When Si$_4$CH$_3$Br (#143) is calculated with HSE06+D3, the calculated least direct gap is 2.41 eV, the density is 2.42 g/cm³ and the energy above competing phases is 63 meV/atom.
We ran DFT-HSE06 on CuLaTeS (#14) and found that its calculated least direct gap is 1.06 eV.
When InN$_2$H$_6$F$_3$ (#12) is calculated with DFT-HSE06, the calculated least direct gap is 6.69 eV.
When HgCaCl$_4$ (#14) is calculated with DFT-r2SCAN, the calculated least direct gap is 2.77 eV.